- Ge [Fd-3m, cubic], Au dopant at an Ge lattice site, 1/2⟨110⟩{001} Lomer edge dislocation,, Burgers vector 1/2⟨110⟩, line along ⟨110⟩, glide plane (001), core structure: 5/7 ring, one defect per 16.1 Å of line: DFT (r2SCAN) (remark: the crystal between the cell's cores is strongly sheared) distance from Au to its nearest atom (at the core, charge -1) 2.48 Å, Löwdin charge of Au (at the core, charge -1) 0.66 e, distance of its best site from the core's centre (charge -1) 4.9 Å, excess Voronoi volume of its best site in the clean core (charge -1) 2.5 %
- interstitial Au atom in organosilicate glass (SiCOH) with 25% CH<sub>2</sub> bridges, in the +1 charge state, mean over the most stable site of each cell: DFT (r2SCAN) (remark: this method missed its lab check; the glass is a bond-switching model) distance from Au to its nearest atom 2.05 Å
- Mo [Im-3m, cubic], Au substituting for Mo at a ⟨100⟩ edge dislocation, ⟨100⟩(011) slip system, dislocation line along ⟨011⟩, one defect every 8.9 Å along the dislocation: DFT-PBEsol distance from Au to its nearest atom (at the core) 2.85 Å, Löwdin charge of Au (at the core) 0.51 e, distance of its best site from the core's centre 3.1 Å, excess Voronoi volume of its best site in the clean core 18.1 %